formula, case, method, remark, result
bare Ge(100) in the p(2×2) buckled-dimer reconstruction, "Si atom (in Cl5Si2; bonded to 3 Cl and Si) of reacted Si2Cl6 (split into Cl5Si2 (on Ge) and Cl (on Ge)), surface coverage 0.78 nm⁻²", PBEsol ΔSCF on r2SCAN+rVV10 geometries, "its lab check passed, but had no case like this; other products may be lower", "core-level Si 2p3/2 binding energy (from the vacuum level of the adsorbate-free surface, calibrated to one measured line) 107.36 eV"
bare Cu2O(111) surface, "Si atom (in C6H16NSi; bonded to 2 H and N, and to O and Cu of the surface) of reacted SiH3(NiPr2) (split into C6H16NSi (on Cu and O) and H (on Cu)), surface coverage 0.81 nm⁻²", HSE06 ΔSCF on r2SCAN+rVV10 geometries, "its lab check passed, but had no case like this; another termination may be more stable; the surface is metastable, as it has a lower form; includes a rearrangement of the slab; other products may be lower", "core-level Si 2p3/2 binding energy (from the vacuum level of the adsorbate-free surface, calibrated to one measured line) 106.88 eV"
pristine tungsten (110) substrate, "Si atom (in Cl3Si; bonded to 3 Cl, and to 3 W of the surface) of the adsorbed product of the step SiCl4 → SiCl3* + Cl*, surface coverage 0.88 nm⁻²", PBEsol ΔSCF on r2SCAN+rVV10 geometries, "its lab check passed, but had no case like this; the product may have lower forms", "core-level Si 2p3/2 binding energy (from the Fermi level, calibrated to one measured line) 101.29 eV"
"TiN(111), with a full layer of O in the places of the next N, and H on one O in three", "Si atom (in SiH3; bonded to 3 H, and to O of the surface) of the adsorbed product of the step O-H* + SiH3(NiPr2) → O-SiH3* + HNiPr2, coverage 1.08 per nm²", PBEsol ΔSCF on r2SCAN+rVV10 geometries, "its lab check passed, but had no case like this; an idealized termination; the product may have lower forms", "core-level Si 2p3/2 binding energy (from the Fermi level, calibrated to one measured line) 101.52 eV"